## a shorted capacitor of polar (Pca21) HfO2 (001) between Rh(111) electrodes, 8 cation planes thick, fcc Rh strained to fit the film, abrupt single-domain model, polarization counted from cubic fluorite
PBEsol on r²SCAN+rVV10 geometries results
remark: the same calculation in HSE06 missed its lab check; the electrode is strained by up to 5.8%
hole barrier (interface that the polarization points toward): 1.62 eV